Computed values

Q: What does HSE06@PBE give for ZnO in P42/mnm, #136?
A: The calculated energy band gap is 2.57 eV.
As measured, ZnO (wurtzite, P63mc) has a band gap of 3.2 eV.

Q: What does r2SCAN+D3(BJ) give for Ag4Cu3Al in Pmm2?
A: The calculated energy band gap is 0.00 eV.

Task: estimate the PBE result for Ga3AlN4 in P3m1.
Answer: calculated energy band gap 2.14 eV
Experimentally, Al0.25Ga0.75N (alloy) has an optical gap of 4.2 eV (film, nanostructure, 10 K, approximate absorption edge, waveguide layer in GaN quantum dot heterostructure, photoluminescence excitation).

Q: What does vdW-DF-cx give for AgAuB2C2 in P-3m1, #164 ((0001) plane strained biaxially by -3%, remaining dimensions unchanged)?
A: The calculated energy band gap is 0.00 eV.